{"compound": "hcp Cd", "system": "at 1.5 GPa", "method": "optB86b-vdW", "basal-plane ρλ [10⁻¹⁶ Ω m²]": 12.73, "ρλ product along [001] [10⁻¹⁶ Ω m²]": 11.04}
{"compound": "tetragonal RhPt3", "space_group": "I4/mmm, #139", "method": "DFT-PBEsol", "basal-plane ρλ [10⁻¹⁶ Ω m²]": 3.458, "ρλ product along [001] [10⁻¹⁶ Ω m²]": 3.963}
{"compound": "tetragonal HfGa2Al", "space_group": "I4/mmm, #139", "method": "DFT-r2SCAN", "basal-plane ρλ [10⁻¹⁶ Ω m²]": 15.29, "ρλ product along [001] [10⁻¹⁶ Ω m²]": 14.92}
{"compound": "LiAgCu", "space_group": "P3m1", "system": "on the lattice of PdAgCu", "method": "DFT-r2SCAN", "basal-plane ρλ [10⁻¹⁶ Ω m²]": 7.484, "ρλ product along [001] [10⁻¹⁶ Ω m²]": 16.12}
{"compound": "tetragonal MgScV2N", "space_group": "P4/mmm, #123", "method": "DFT-PBEsol", "basal-plane ρλ [10⁻¹⁶ Ω m²]": 17.58, "ρλ product along [001] [10⁻¹⁶ Ω m²]": 13.42, "Voigt-Reuss-Hill Poisson ratio ν_VRH": 0.330, "longitudinal acoustic velocity (polycrystalline average) [km s⁻¹]": 7.197, "polycrystalline transverse sound velocity [km s⁻¹]": 3.622, "Debye temperature from elastic constants [K]": 502.6}
{"compound": "rhombohedral ZrTaC", "space_group": "R3m, #160", "method": "DFT-r2SCAN", "basal-plane ρλ [10⁻¹⁶ Ω m²]": 12.74, "ρλ product along [001] [10⁻¹⁶ Ω m²]": 8.099}
{"compound": "tetragonal NbRh2Al", "space_group": "P4/mmm, #123", "system": "at the lattice parameters of MoRh2Al", "method": "DFT-r2SCAN", "basal-plane ρλ [10⁻¹⁶ Ω m²]": 7.975, "ρλ product along [001] [10⁻¹⁶ Ω m²]": 8.542}
{"compound": "trigonal MgLuAu2Zn2", "space_group": "P-3m1, #164", "method": "DFT-PBEsol", "basal-plane ρλ [10⁻¹⁶ Ω m²]": 10.30, "ρλ product along [001] [10⁻¹⁶ Ω m²]": 11.78, "Voigt-Reuss-Hill Poisson ratio ν_VRH": 0.337, "longitudinal acoustic velocity (polycrystalline average) [km s⁻¹]": 3.579, "polycrystalline transverse sound velocity [km s⁻¹]": 1.774, "Debye temperature from elastic constants [K]": 226.5}
{"compound": "tetragonal Sc2Y", "space_group": "I4/mmm, #139", "method": "DFT-PBEsol", "basal-plane ρλ [10⁻¹⁶ Ω m²]": 9.087, "ρλ product along [001] [10⁻¹⁶ Ω m²]": 16.65}
{"compound": "tetragonal YPtZnAl2", "space_group": "I4mm, #107", "method": "DFT-PBEsol", "basal-plane ρλ [10⁻¹⁶ Ω m²]": 10.47, "ρλ product along [001] [10⁻¹⁶ Ω m²]": 14.47, "Voigt-Reuss-Hill Poisson ratio ν_VRH": 0.338, "longitudinal acoustic velocity (polycrystalline average) [km s⁻¹]": 4.628, "polycrystalline transverse sound velocity [km s⁻¹]": 2.290, "Debye temperature from elastic constants [K]": 291.2}
{"compound": "hexagonal Pd3Zn", "space_group": "P-6m2, #187", "method": "DFT-PBEsol", "basal-plane ρλ [10⁻¹⁶ Ω m²]": 7.218, "ρλ product along [001] [10⁻¹⁶ Ω m²]": 14.70}
{"compound": "Cu3Si", "space_group": "P4/mmm", "system": "on the lattice of Ru3Si", "method": "DFT-r2SCAN", "basal-plane ρλ [10⁻¹⁶ Ω m²]": 7.971, "ρλ product along [001] [10⁻¹⁶ Ω m²]": 10.55}
{"compound": "tetragonal ScPtCd", "space_group": "I4mm, #107", "system": "at the lattice parameters of ScPtAu", "method": "DFT-PBEsol", "basal-plane ρλ [10⁻¹⁶ Ω m²]": 15.12, "ρλ product along [001] [10⁻¹⁶ Ω m²]": 39.53}
{"compound": "PtAu2Zn", "space_group": "P4mm", "method": "DFT-r2SCAN", "basal-plane ρλ [10⁻¹⁶ Ω m²]": 10.39, "ρλ product along [001] [10⁻¹⁶ Ω m²]": 9.805}
{"compound": "hexagonal TaAuCu", "space_group": "P-6m2, #187", "method": "r²SCAN+rVV10", "basal-plane ρλ [10⁻¹⁶ Ω m²]": 28.92, "ρλ product along [001] [10⁻¹⁶ Ω m²]": 7.447}
{"compound": "face-centered cubic Ir", "system": "uniaxial strain ∥ [111]: -0.75%", "method": "DFT-r2SCAN", "basal-plane ρλ [10⁻¹⁶ Ω m²]": 3.706, "ρλ product along [001] [10⁻¹⁶ Ω m²]": 3.778, "energy relative to the unstrained structure [meV/atom]": 1.585, "uniaxial stress (tension positive) [GPa]": -4.897}